DFT results

- near-interfacial (V_O + 2 H) defect in the a-Al2O3/bixbyite In2O3(001) heterostructure, in the amorphous Al2O3, 5.2 Å away from interface 1: HSE06 (remark: one site in one model; one charge is only metastable; this method missed its lab check) E(+2/0) − EV in bixbyite In2O3 3.78 eV